crystal & system & functional & remark & result \\
\hline
4H-SiC with SiO₂ films on its polar faces & C dangling bond (backed by three Si) with added NH2 (charge +1; spin moment 1 μB; 0.6 Å into the amorphous SiO2 from the interface at the C face (000-1) of 4H-SiC; nearest its centre are N at 0.1 Å, H at 1.0 Å and H at 1.1 Å) in a stack & PBEsol on HSE06 geometries & atoms' shifts narrowly missed their lab check; one small model of the interface & Si 2p ΔBE due to the defect (initial state, single atom, r = 3.9 Å from the defect centre) 0.50 eV; C 1s ΔBE due to the defect (initial state, single atom, r = 4.2 Å from the defect centre) 0.46 eV \\
(110)Si/SiO₂ structure & Si dangling bond (backed by two O and one Si) with added O (charge -1; 1.8 Å into the amorphous SiO2 from the interface; nearest its centre are O at 0.8 Å, Si at 0.8 Å and O at 2.0 Å) in a stack & PBEsol on HSE06 geometries & atoms' shifts narrowly missed their lab check; one small model of the interface & Si 2p ΔBE due to the defect (initial state, single atom, r = 0.8 Å from the defect centre) 0.19 eV; initial-state O 1s BE shift due to the defect for the atom with the lower of 2 distinct values 2.0 Å from its center -0.18 eV; change in O 1s binding energy on introducing the defect (initial-state model, single atom, higher in value of 2 kinds of site 2.0 Å from the defect centre) -0.11 eV; Si 2p ΔBE due to the defect (initial state, single atom, r = 2.4 Å from the defect centre) -1.10 eV; Si 2p ΔBE due to the defect (initial state, single atom, r = 2.6 Å from the defect centre) -0.02 eV; initial-state O 1s BE shift due to the defect for the atom with the lower of 2 distinct values 3.2 Å from its center -1.32 eV \\